Computed values

* Cu1 Pd1 Ta3 (103) (space group I4mm), a half-occupied layer of Ta termination above Ta, Ta and Pd: r²SCAN WF 4.0 eV
* Hf4 N1 (110) (space group Pm-3m), a half-occupied layer of Hf2N termination above 2 Hf: r²SCAN out-of-plane displacement of outer nitrogen atoms (positive away from the slab centre) -0.96 Å
* hexagonal lanthanum(III) oxide (space group P-3m1), substitutional N on the O site neighboring a vacancy on the O sublattice: HSE (remark: a level of N_O–v_O may be missing) pair binding energy for N_{O}^{×} + V_{O}^{••} ⇌ (N_{O}-V_{O})^{••} (isolated defects minus complex) -0.03 eV, pair binding energy for N_{O}′ + V_{O}^{••} ⇌ (N_{O}-V_{O})^{•} (isolated defects minus complex) 0.30 eV, pair binding energy for N_{O}′ + V_{O}^{•} ⇌ (N_{O}-V_{O})^{×} (isolated defects minus complex) 0.18 eV, pair binding energy for N_{O}′ + V_{O}^{×} ⇌ (N_{O}-V_{O})′ (isolated defects minus complex) 0.00 eV, pair binding energy for N_{O}′ + V_{O}′′ ⇌ (N_{O}-V_{O})′′′ (isolated defects minus complex) -0.22 eV
* BaTe (barium monotelluride) (space group P63/mmc), substitutional Sb on the Te site: r2SCAN+rVV10 with HSE06 band edges PL FWHM (300 K, electron capture, initial charge 0) 0.28 eV
* As4 Ba1 Mg5 (space group P-3m1), substitutional Al on the Mg site, site 2d at 1/3 2/3 0.21: DD-RSH-CAM (+1/0) charge transition level above the VBM 1.47 eV, (+1/0) charge transition level below the CBM 0.02 eV
* Al2 Eu3 P4 (110) (space group C2/c), AlP termination above Eu: r²SCAN specific surface energy 0.9 J/m2
* RbHgSbSe3 (space group P21/c), (010) surface, ending in Rb (out of RbSe) over half a plane of Hg, Se (out of RbSe) and 2 Se, from the bulk band edges: HSE E_vac − E_CBM 2.3 eV
* galena (PbS) (space group Fm-3m), interstitial Ta: r2SCAN+rVV10 with HSE06 band edges (remark: further charges may be stable) (+2/+1) charge transition level above the VBM 0.80 eV, (+2/+1) charge transition level below the CBM 0.00 eV, (+1/0) charge transition level above the VBM 0.80 eV, (+1/0) charge transition level below the CBM 0.00 eV
* Mg3SeS2 (space group Immm), S on Se's site: r2SCAN with HSE06 band edges (+1/0) charge transition level above the VBM 0.10 eV, (+1/0) charge transition level below the CBM 3.12 eV
* Al4 Au3 Ca2 Ga1 (100) (space group P-4m2), CaAu2Al2 termination above CaAuGaAl2 and, on the other side, CaAuGaAl2 termination above CaAu2Al2: r²SCAN average surface energy of the two slab faces 1.07 J/m2, isotropic part of the mean tensile surface stress 1.0 N/m
* Fe1 Ge1 Mn1 (100) (space group Pmmn), a half-occupied layer of Fe1 Ge1 Mn1 termination above Fe1 Ge1 Mn1: r²SCAN mean in-plane tensile surface stress 1.0 N/m
* HfO2 (hafnium dioxide) (space group P21/c), Na diffusing interstitially, monoclinic, q=+1: HSE migration energy for two-dimensional diffusion in the (-1 0 2) plane 2.69 eV